First-principles data

compound	space group	case	theory	atomic volume [Å3/atom]
orthorhombic GeNi₁₂Sn₂Zn₉	Pmm2, no. 25	-	r²SCAN	12.3
trigonal MoO₉TiV₄	P3̄, no. 147	-	HSE06	10.3
KHf3N4	P63mc	no spin	r²SCAN	13.4
orthorhombic FeMnOs₂	Cmcm, no. 63	-	r²SCAN	13.1
ReOsSi2P	Pbcn	-	r²SCAN	14.0
triclinic Ag₂CsS₃SeV	P1, no. 1	-	r2SCAN+rVV10	26.8
rhombohedral As₂InTe₂Y₃	R3̄m, no. 166	-	r²SCAN	28.5
tetragonal Ca₃HgMo₄O₁₆	P4̄, no. 81	-	r2SCAN+rVV10	12.8
ScGeO3	P-31m	-	r²SCAN	14.0
orthorhombic MnSi₅Th₃	Imma, no. 74	-	r²SCAN	20.6
triclinic La₂₃NaO₄₈PV₇	P1, no. 1	-	HSE06	15.9
monoclinic AlMgN₃Sn	Cc, no. 9	-	HSE06	12.6
Ca2FeAlO6	P21/c	-	r²SCAN	10.1
hexagonal CuLu₃Se₇Si	P6₃, no. 173	-	r²SCAN	22.4
LiNbN2	Pnma	-	r²SCAN	11.8
monoclinic Pt₇RhTa₄	C2, no. 5	-	r²SCAN	15.7